DFT results

* GaAs, gallium-gallium pair (GaAs–GaAs), charge -1, spin 1/2, about C1 symmetry, nucleus: As with 4 Ga at 2.45 to 2.47 Å, 3.99 Å from the atom with the most spin: DFT-HSE06 (remark: sensitive to the k-mesh; rough, as it's sensitive to the k-mesh; the isotropic part lacks core polarization; in a test radical the isotropic part was over 25% off the all-electron value) isotropic ⁷⁵As hyperfine coupling a 22.4 MHz, axial ⁷⁵As hyperfine coupling b (A∥ = a + 2b) 14.7 MHz